Computed values

1. gaseous Ge(hmds)(OH), name: (bis(trimethylsilyl)amido)(hydroxo)germanium: binary-encounter-Bethe (BEB) theory on Hartree-Fock orbitals with an ωB97M-V threshold (remark: not checked against measurements) electron-impact total ionization cross section (TICS) at 70 eV 30.1 Å², electron-impact total ionization cross section (TICS) at 100 eV 29.1 Å², electron-impact total ionization cross section (TICS) at 200 eV 22.8 Å², electron-impact total ionization cross section (TICS) at 500 eV 13.3 Å², electron-impact total ionization cross section (TICS) at 1000 eV 7.99 Å²
2. gaseous MoI3, name: molybdenum triiodide: binary-encounter-Bethe (BEB) theory on G0W0 levels//ωB97X-D3(BJ) (remark: not checked against measurements) electron-impact total ionization cross section (TICS) at 70 eV 21.7 Å², electron-impact total ionization cross section (TICS) at 100 eV 19.9 Å², electron-impact total ionization cross section (TICS) at 200 eV 14.6 Å², electron-impact total ionization cross section (TICS) at 500 eV 8.11 Å², electron-impact total ionization cross section (TICS) at 1000 eV 4.80 Å²
3. gaseous SiF2(NiPr2), name: (diisopropylamido)difluorosilicon: binary-encounter-Bethe (BEB) theory on G0W0 levels//ωB97X-D3(BJ) (remark: not checked against measurements) electron-impact total ionization cross section (TICS) at 70 eV 23.9 Å², electron-impact total ionization cross section (TICS) at 100 eV 23.7 Å², electron-impact total ionization cross section (TICS) at 200 eV 19.3 Å², electron-impact total ionization cross section (TICS) at 500 eV 11.5 Å², electron-impact total ionization cross section (TICS) at 1000 eV 7.04 Å²
4. gaseous SbH2(NiPr2), name: (diisopropylamido)dihydridoantimony: binary-encounter-Bethe (BEB) theory on G0W0 levels//ωB97X-D3(BJ) (remark: not checked against measurements) electron-impact total ionization cross section (TICS) at 70 eV 25.9 Å², electron-impact total ionization cross section (TICS) at 100 eV 24.8 Å², electron-impact total ionization cross section (TICS) at 200 eV 19.2 Å², electron-impact total ionization cross section (TICS) at 500 eV 11.0 Å², electron-impact total ionization cross section (TICS) at 1000 eV 6.62 Å²